First-principles data

Q: What does GGA-PBEsol give for TiWGe2Si2 [C2]?
A: The average distance from the W site to its 14 nearest neighbors is 2.856 angstrom.